First-principles data

crystal  case  method  remark  result
Mo(NtBu)2(NMe2)2 adsorbed on amorphous HfO2 with 6.7 OH per nm²  coverage 0.42 per nm², intact  RPBE-D3//r2SCAN+rVV10  not checked against measurements; one small patch, and a learned potential made the glass; at best metastable, as a reacted form is lower in r2SCAN+rVV10  E_ads (negative for stable adsorption) -1.49 eV
amorphous 3:2:1 indium-gallium-zinc oxide  In atom (neighbours O at 2.10, 2.16, 2.17 and 2.21 Å; H at 1.81 Å; nearest metal In at 3.26 Å; 1.81 Å from the defect) at an O vacancy holding two H (charge 0; as two H on metals; the missing O was bonded to 2 In, 1 Ga and 1 Zn; nearest metals Zn at 1.9 Å, Ga at 2.1 Å, In at 2.5 Å, In at 3.1 Å and In at 3.6 Å)  HSE06 ΔSCF on r2SCAN geometries  not checked against measurements; a learned potential made the glass  In 3d core-level binding energy shift relative to the In average in the defect-free film -0.26 eV
otherwise H-saturated Si(001)(2×1) containing SB steps without rebonding  reaction Br* + H* → HBr(g) (recombinative desorption) at two neighbouring atoms of a step's edge (Si-Br and Si-H), 4.73 nm² cell  HSE06-D3(BJ)//r2SCAN+rVV10  not checked against measurements; its electronic state is in doubt  E_rxn to fully separated products 3.22 eV
gaseous TaO(NH2)3  name: triamidooxotantalum  PBE0-D3(BJ)//ωB97X-D3(BJ)  not checked against measurements; the ion is at best metastable; a dipole-bound anion wouldn't show in this basis  adiabatic EA -0.36 eV